First-principles data

compound, space group, case, method, remark, result, lab value
Zn2PBr, R3m, "two-dimensional structure, N = 4 layers", HSEsol, doubtful, electron affinity 4.14 eV, -
Cu5Al, C2/m, -, EAM (force field), without LO-TO splitting, highest zone-center phonon 302 cm-1, -
Cd3SeS2, Cmc21, "(110) surface, 6.3 Å film", HSE06@PBE, -, theoretical smallest direct gap 2.799 eV, -
zinc blende GeC, F-43m, "P substitutional on C (PC), 1-in-16 replacement", hybrid DFT (HSE06), -, theoretical widest gap near the Fermi level 1.563 eV; theoretical gap between filled and empty levels 0.000 eV, -
α-Ge3N4, -, -, PBE+D3(BJ), -, theoretical widest gap near the Fermi level 1.859 eV; theoretical gap between filled and empty levels 1.859 eV, -
ZrTaWMoAl12, Pmm2, -, EAM (force field), -, bulk modulus 91 GPa, -
ordered Sc0.5In0.5N, R-3m, "Ga substitutional on In (GaIn), 1-in-8 replacement", DFT (PBE), -, lattice constant a 3.253 Å; lattice constant c 31.57 Å; mean distance from the doped site to its 6 nearest neighbours 2.245 Å; change in volume per atom -1.541 %, -
α-PbO2, -, "neutral vacancy on the Pb sublattice (VPb), 24-atom host supercell", DFT (r2SCAN), -, net spin moment of the cell 4 μB; largest spin moment on one atom 0.872 μB, -
Ga3As2Sb, Cm, "neutral As-on-Sb antisite (AsSb), 30-atom simulation cell, with respect to the elemental phases", SevenNet-l3i5+D3(BJ) (machine-learned potential), -, formation energy -0.46 eV, -
MoO2Br2, -, "Cl substitutional on O (ClO) (site 2 of 2) in a sheet, 25% Cl doping", HSEsol, doubtful, theoretical widest gap near the Fermi level 1.000 eV, -
VCrP2Se8, C2, -, rVV10, -, magnetic moment 0.40 μB/atom, -
SrHfSe6, -, "neutral Hf-on-Sr antisite (HfSr) in a sheet, 32-atom simulation cell, with respect to the elemental phases", DFT (PBE), doubtful, formation energy -0.47 eV, -
α′-CoFe, -, -, DFT (r2SCAN), -, density of states within about 0.2 eV of the Fermi level 0.355 states/eV per atom; mean Fermi velocity 6.536 10⁵ m/s; spin polarisation near the Fermi level -28.05 %; largest spin moment on one atom 3.041 μB, "ordered moment 2.8 μB (for Fe, ordered alloy, approximate, neutron diffraction and magnetization)"
ordered Sn0.25Si0.25Ge0.5, R3m, "(11-20) surface plane, H-terminated 8.4 Å slab", DFT-LDA, -, electron affinity 3.74 eV, -
MoSeTe, Cm, -, vdW-DF, -, hole mass (harmonic mean over directions) 1.406 m_e, -
Mg4H2O5, P-3m1, "two-dimensional structure, N = 2 layers", HSE06@PBE, -, theoretical band gap 4.17 eV, -